Calculated properties

PBEsol (partly with r2SCAN force constants) + T-matrix and Boltzmann transport run on cubic boron arsenide, point defect Co_i, charge +1, 2 unpaired electrons, no free-carrier scattering, 1e20 defects/cm³ (remark: the same calculation in r2SCAN missed its lab check on dopants that give free carriers; leaves out scattering by the defect's spin or reorientation; from a small supercell, whose images affect the defect strongly) finished: reduction of the lattice thermal conductivity at 300 K = 88 %, added thermal resistivity at 300 K = 5.7 m K/kW
r2SCAN ΔSCF on r2SCAN+rVV10 geometries run on monoclinic ZrO2(-111) hydroxylated to 4.5 bridged OH groups/nm², Co atom (bonded to 5 C and Co; one of 2 alike) of intact adsorbed dicobalt hexacarbonyl tert-butylacetylene, coverage 0.75 per nm² (remark: not checked against measurements; at best metastable, as a reacted form is lower; less sure, as electrons probably drifted into a level that the hole pulls down; less sure for a transition metal in a compound) finished: core-level Co 2p3/2 binding-energy shift (relative to Co bonded to 5 C and Co in gaseous CCTBA) = -0.65 eV, final-state (screening) part of the Co 2p3/2 shift (relative to Co bonded to 5 C and Co in gaseous CCTBA) = -0.80 eV
r2SCAN meta-GGA run on normal Si–Si bond plus one extra F atom near the interface of SiO2 with strain-relaxed Si0.25Ge0.75(001), 0.7 Å into the Si0.25Ge0.75 from interface 2 (remark: one site in one model; shallow levels aren't counted; the passivant doesn't stay bonded at the defect; the defect moves or rebonds away from this site) finished: stable charge across the gap of Si0.25Ge0.75 = -1 e
transition-state theory on ωB97M-V//r2SCAN+rVV10 run on hydroxylated α-cristobalite SiO2(101) with 4.9 single silanols per nm², etch step (*NH)(*O)2SiF + H2O(g) → (*O)2SiF(OH)···*NH2 (H2O adding across the Si-N back bond; NH in place of one of the site's O neighbours), 1.63 nm² cell (remark: r2SCAN+rVV10 missed its lab check on barriers) finished: log10 of the rate of crossing the barrier in s⁻¹ (from the gas at 1 Torr, per free site, 25 °C) = -14.9, log10 of the rate of crossing the barrier in s⁻¹ (from the gas at 1 Torr, per free site, 250 °C) = -7.8, log10 of the rate of crossing the barrier in s⁻¹ (from the gas at 1 Torr, per free site, 600 °C) = -3.9, log10 of the rate constant of crossing the barrier in s⁻¹ (from the adsorbed state, 25 °C) = -13.8, log10 of the rate constant of crossing the barrier in s⁻¹ (from the adsorbed state, 250 °C) = -2.8, log10 of the rate constant of crossing the barrier in s⁻¹ (from the adsorbed state, 600 °C) = 3.0
r2SCAN on r2SCAN+rVV10 geometries run on HfS2 (P-3m1) with P on 2.08% of the S sites (6.2×10²⁰ cm⁻³), bulk layered crystal, periodic array of neutral dopants, at the undoped r2SCAN+rVV10 lattice, no spin-orbit coupling (remark: not checked against measurements) finished: shift of the conduction band edge on doping (aligned at the host's cores) = 0.022 eV, spectral weight kept by the conduction band edge = 99 %, share of the conduction band edge on P = 0.3 %, spin splitting of the conduction band edge (minority minus majority) = 0.012 eV
r2SCAN meta-GGA run on WN (Pm-3m), dissolved Sn, rich limits set by the pure elements or spontaneous vacancies, ignoring other compounds (remark: not checked against measurements; this route is in doubt) finished: equilibrium activation energy of diffusion as an interstitial, from its most stable site (W-rich) = 6.16 eV, equilibrium activation energy of diffusion as an interstitial, from its most stable site (N-rich) = 7.11 eV
binary-encounter-Bethe (BEB) theory on G0W0 levels//ωB97X-D3(BJ) run on gaseous W(NH2)2, name: diamidotungsten (remark: not checked against measurements; a ground state's spin is unsure) finished: total electron-impact ionization cross section at 8 eV = 0.166 Å², total electron-impact ionization cross section at 10 eV = 1.09 Å², total electron-impact ionization cross section at 12 eV = 2.41 Å², total electron-impact ionization cross section at 15 eV = 4.27 Å², total electron-impact ionization cross section at 20 eV = 7.06 Å², total electron-impact ionization cross section at 30 eV = 10.4 Å²
r2SCAN meta-GGA run on CoSi2 (cobalt disilicide) (Fm-3m, no. 225), vacancy-mediated Sb diffusion, on Si's site, paired with a vacancy of Si (remark: this method missed its lab check; an upper bound) finished: activation energy of diffusion at a fixed vacancy concentration = 1.48 eV
HSE06 ΔSCF on r2SCAN+rVV10 geometries run on wurtzite ZnO(10-10) hydroxylated to 3.0 terminal and 3.0 bridging OH plus 3.0 adsorbed H2O per nm², N atom (in C4H13N2Si; bonded to 2 C and Si) of the adsorbed product of the step O-H* + SiH(NMe2)3 → O-SiH(NMe2)2* + HNMe2, coverage 0.75 per nm² (remark: not checked against measurements; the product may have lower forms) finished: core-level N 1s binding-energy shift (relative to N bonded to 2 C and Si in gaseous SiH(NMe2)3) = -0.45 eV
r2SCAN+rVV10//rev-vdW-DF2 run on the reaction Ni(CH2CHCH2)2* → Ni(CH2CHCH2)* + CH2CHCH2* on Si-terminated NiSi2(111) precovered with 5.2 CH2CHCH2 per nm², 1.15 nm² cell (remark: the same calculation in rev-vdW-DF2 missed its lab check on clean surfaces' barriers; the layer has a lower arrangement that the search missed; the layer rearranges into a higher form than its reference, and a lower one may exist; the search may have missed a lower arrangement of the layer; any barrier to entering the layer is left out) finished: energy of the transition state relative to the gas-phase reactant = -0.02 eV
r2SCAN+rVV10 run on a shorted capacitor of wurtzite Al0.67Sc0.33N (0001) between Pt(111) electrodes, 8 cation planes thick, ordered alloy with zigzag chains of the rarer cation, fcc Pt strained to fit the film, abrupt single-domain model, with Hf in place of all the outermost cations at its top interface, polarized toward the top interface, planes counted from the interface that the polarization points away from (remark: not checked against measurements) finished: density of states at the Fermi level in cation plane 7 = 0.0029 per eV per cation, density of states at the Fermi level in cation plane 8 = 0.092 per eV per cation
r2SCAN molecular dynamics run on bare (100) face of Fe, recoil ejection of Fe from the surface, kick along the outward normal to the Fe atom, which has 9 Fe-Fe bonds to the surface and is outermost, 0.65 nm² cell at 0 K, one trajectory after a recoil of 5.865 eV finished: force pulling the Fe back (at 13.22 fs) = 1.84 eV/Å, force pulling the Fe back (at 24.24 fs) = 2.38 eV/Å, force pulling the Fe back (at 39.38 fs) = 2.15 eV/Å, force pulling the Fe back (at 54.33 fs) = 1.76 eV/Å, force pulling the Fe back (at 76.26 fs) = 1.21 eV/Å, force pulling the Fe back (at 103.95 fs) = 0.73 eV/Å
DD-PBE0 on HSE06 geometries run on MgO (magnesium oxide), Al_Mg-Sc_Mg pair, charge +1, spin 1/2, about C2v symmetry, nucleus: Sc with 6 O at 2.13 to 2.20 Å, part of the defect and with the most spin (remark: transition-metal guests' couplings missed their lab check; the orbital term is left out, and may be large) finished: isotropic ⁴⁵Sc hyperfine coupling a = -82.1 MHz, axial ⁴⁵Sc hyperfine coupling b (A∥ = a + 2b) = -37.6 MHz
r2SCAN meta-GGA run on amorphous In-Zn mixed oxide with a molar In-to-Zn ratio of 1:1, O atom (bonded to 2 In and 1 Zn; to 3 In and 1 Zn without the defect; 3.63 Å from the defect) at an O vacancy with one H 2.2 Å away (charge -1; as H on metal; the missing O was bonded to 2 In and 1 Zn; the metals nearest to the vacant site are In at 1.6 Å, In at 1.8 Å, Zn at 2.3 Å, In at 3.2 Å and In at 3.3 Å) (remark: such values missed their lab check; a learned potential made the glass; the structure isn't a minimum in HSE06; it may ionize in a larger cell; metals trap two of the electrons, and in HSE06 such forms are almost never as stable as charge +1; the sign means little, as η is near 1) finished: quadrupole coupling C_Q of ¹⁷O = -3.38 MHz, field-gradient asymmetry η = 0.91
r2SCAN + harmonic transition-state theory run on Mo2C (dimolybdenum carbide) (Pbcn, no. 60), B_i diffusion, in the fastest direction, along [001] (remark: not checked against measurements; one saddle of the network is mostly a move of host atoms, with an assumed prefactor; most of the impurity would be trapped at vacancies, so a measured diffusivity would be lower) finished: log10 of the diffusivity in m²/s (100 °C) = -35.5, log10 of the diffusivity in m²/s (400 °C) = -22.3, log10 of the diffusivity in m²/s (800 °C) = -16.2, activation energy of diffusion (Arrhenius slope at 400 °C) = 2.19 eV, log10 of the diffusion prefactor D0 in m²/s (400 °C) = -5.9
RPBE//rev-vdW-DF2 run on the reaction Ni(CH3N(CH2)CH2CH2N(CH3)CH3)Cl2* → NiCl2* + CH3N(CH2)CH2CH2N(CH3)CH3* on Al-terminated NiAl(100) (remark: this method puts whole depositions too far uphill) finished: reaction energy (each species adsorbed separately) = 0.11 eV